Task: estimate the DFT-PBEsol result for tetragonal KBSiS4 (space group I-4, tetragonal) (remark: doubtful).
Answer: direction-averaged hole mass mh (harmonic mean) 1.144 mₑ

Task: estimate the WC result for cubic KTl2AlF6 (space group Fm-3m, cubic).
Answer: direction-averaged hole mass mh (harmonic mean) 1.119 mₑ

Task: estimate the HLE17 result for trigonal TiAs2O6F2 (space group P-3m1, trigonal) (remark: doubtful).
Answer: direction-averaged hole mass mh (harmonic mean) 2.493 mₑ

Q: What does rev-vdW-DF2 give for Ca2SCl2 (space group P-3m1)?
A: The direction-averaged hole mass mh (harmonic mean) is 0.978 mₑ, the GH is 15.74 GPa, the aggregate Young's modulus Y (VRH) is 39.44 GPa, the second-order elastic constant C11 is 68.52 GPa and the second-order elastic constant C12 is 19.89 GPa.

Task: estimate the DFT-PBEsol result for monoclinic Rb2Li2PtO4 (space group C2/m, monoclinic) (remark: doubtful).
Answer: direction-averaged hole mass mh (harmonic mean) 2.592 mₑ

Q: What does DFT-PBEsol give for trigonal CsLiZnO2 (space group P3m1, trigonal)?
A: The direction-averaged hole mass mh (harmonic mean) is 1.774 mₑ, the GH is 39.71 GPa, the aggregate Young's modulus Y (VRH) is 100.4 GPa, the second-order elastic constant C11 is 130.3 GPa and the second-order elastic constant C12 is 44.23 GPa.

Q: What does DFT-PBEsol give for rhombohedral ZrSn3S8 (space group R-3m, rhombohedral)?
A: The direction-averaged hole mass mh (harmonic mean) is 0.849 mₑ, the GH is 24.38 GPa, the aggregate Young's modulus Y (VRH) is 60.52 GPa, the second-order elastic constant C11 is 77.58 GPa and the second-order elastic constant C12 is 22.66 GPa.

Task: estimate the MS-PBEl result for tetragonal Mg2SnSe4 (space group I-42m, tetragonal).
Answer: direction-averaged hole mass mh (harmonic mean) 0.659 mₑ

Q: What does DFT-r2SCAN give for SrCaSn2Te4 (space group P2/m)?
A: The direction-averaged hole mass mh (harmonic mean) is 0.278 mₑ.

Task: estimate the LAK result for rhombohedral ordered GeSe0.5Te0.5 (space group R3m, rhombohedral) (remark: doubtful: the gap is so narrow that the bands may be inverted).
Answer: direction-averaged hole mass mh (harmonic mean) 0.367 mₑ

Q: What does BEEF-vdW give for tetragonal BiGaO2S (space group P4mm, tetragonal)?
A: The direction-averaged hole mass mh (harmonic mean) is 0.842 mₑ, the GH is 38.47 GPa, the aggregate Young's modulus Y (VRH) is 101.0 GPa, the second-order elastic constant C11 is 151.6 GPa and the second-order elastic constant C12 is 101.7 GPa.

Task: estimate the r²SCAN+D3(BJ) result for rhombohedral Ga2PbBr6 (space group R3, rhombohedral).
Answer: direction-averaged hole mass mh (harmonic mean) 1.089 mₑ